Calculated properties

Formula	Case	Method	Result
aqueous [TaF7]²⁻	capped trigonal prismatic, singlet	ωB97M-V/SMD//B3LYP-D4 with no outer waters	IAO charge on Ta 2.25 e; average IAO charge per F ligand -0.61 e
[Ta(H2P2O7)(OH)3(H2O)](aq)	distorted octahedral, singlet, ligand bound by 2 phosphoryl O, protonated at phosphoryl O ×2; ligand, in any protonation state: pyrophosphate	ωB97M-V/SMD//B3LYP-D4 with no outer waters	IAO charge on Ta 2.01 e; IAO-derived net charge of bound H2P2O7 -1.18 e; average IAO charge per hydroxide ligand -0.33 e; intrinsic atomic orbital (IAO) charge of the aqua ligand 0.16 e; intrinsic atomic orbital (IAO) charge of the most positive hydrogen 0.452 e
[Ta(C7H3NO4)(OH)3(H2O)](aq)	pentagonal bipyramidal, singlet, ligand bound by 2 carboxyl O and 1 ring N; ligand, in any protonation state: dipicolinate	ωB97M-V/SMD//B3LYP-D4 with no outer waters	IAO charge on Ta 1.95 e; intrinsic atomic orbital charge on the dipicolinate ligand -1.01 e; average IAO charge per hydroxide ligand -0.39 e; intrinsic atomic orbital (IAO) charge of the aqua ligand 0.22 e; intrinsic atomic orbital (IAO) charge of the most positive hydrogen 0.448 e
aqueous [Ta(CH3O3S)(OH)4(H2O)]	distorted octahedral, singlet, ligand bound by 1 sulfuryl O; ligand, in any protonation state: methanesulfonate	ωB97M-V/SMD//B3LYP-D4 with no outer waters	IAO charge on Ta 1.99 e; intrinsic atomic orbital charge on the methanesulfonate ligand -0.66 e; average IAO charge per hydroxide ligand -0.38 e; intrinsic atomic orbital (IAO) charge of the aqua ligand 0.19 e; intrinsic atomic orbital (IAO) charge of the most positive hydrogen 0.444 e
TaOCl(OH)4²⁻ (aq)	distorted octahedral structure, 2S + 1 = 1	ωB97M-V/SMD//B3LYP-D4 with no outer waters	IAO charge on Ta 1.82 e; Knizia IAO charge on the ligated Cl atom -0.77 e; average IAO charge per hydroxide ligand -0.55 e; IAO charge on the oxo ligand -0.85 e; intrinsic atomic orbital (IAO) charge of the most positive hydrogen 0.379 e